When pyrochlore yttrium iridate is calculated with r2SCAN+rVV10, the net magnetization is 0.18 μ_B/atom.
We ran r2SCAN+rVV10 on tetragonal Cu₂RhTi in I4/mmm, no. 139 and found that its net magnetization is 0.00 μ_B/atom.
We ran r2SCAN meta-GGA on Na2CdTe2 in Ibam and found that its net magnetization is 0.00 μ_B/atom.
When hexagonal Pb₂GaCo₃ in P6/mmm, no. 191 is calculated with r2SCAN meta-GGA, the net magnetization is 0.81 μ_B/atom.